First-principles data

compound  system  functional  remark  total EI cross section (70 eV) [Å²]  total EI cross section (100 eV) [Å²]  total EI cross section (200 eV) [Å²]  total EI cross section (500 eV) [Å²]  total EI cross section (1000 eV) [Å²]
gaseous ZnEt(vinyl)  name: ethyl(vinyl)zinc  binary-encounter-Bethe (BEB) theory on G0W0 levels//ωB97X-D3(BJ)  not checked against measurements  14.5  14.2  11.7  7.21  4.51
gaseous MoH2Cl2  name: dichlorodihydridomolybdenum  binary-encounter-Bethe (BEB) theory on G0W0 levels//ωB97X-D3(BJ)  not checked against measurements  12.9  12.3  9.59  5.54  3.33
gaseous RuCpEt(CO)2  name: dicarbonyl(cyclopentadienyl)(ethyl)ruthenium  binary-encounter-Bethe (BEB) theory on G0W0 levels//ωB97X-D3(BJ)  not checked against measurements  30.4  29.8  24.0  14.3  8.73